Simulation summary

Compound  System  Method  Remark  Result
one Br atom on free-standing monolayer 1H-MoS2 with a double S vacancy spanning both faces at minimum separation  at the transition state for passing through  r2SCAN+rVV10  bonds of the sheet break open; new bonds form within the sheet; within the noise  harmonic vibrational frequency of the guest, 3rd highest, sheet atoms fixed, negative = imaginary -40 cm^-1
one Cl atom on free-standing graphene with a divacancy whose 4 rim atoms each carry one H  at the transition state for passing through  r2SCAN+rVV10  -  guest harmonic frequency ω (highest mode, sheet held rigid) 457 cm^-1; 2nd highest guest harmonic frequency in the rigid-sheet approximation 329 cm^-1; harmonic vib. freq. of the guest (3rd highest, fixed host) 112 cm^-1
one HF molecule on free-standing monolayer h-BN with a 13-atom hole (the three rings about one B) whose 9 rim atoms each carry one H  at the transition state for passing through  r2SCAN+rVV10  within the noise  adsorbate harmonic frequency with the sheet frozen (5th highest mode) 25 cm^-1; imaginary frequency ν_i of the reaction-coordinate mode (fixed membrane) 75 cm^-1
one Ar atom on free-standing graphene with a trivacancy  at the transition state for passing through  r2SCAN+rVV10  -  guest harmonic frequency ω (highest mode, sheet held rigid) 504 cm^-1; 2nd highest guest harmonic frequency in the rigid-sheet approximation 315 cm^-1; imaginary frequency ν_i of the reaction-coordinate mode (fixed membrane) 162 cm^-1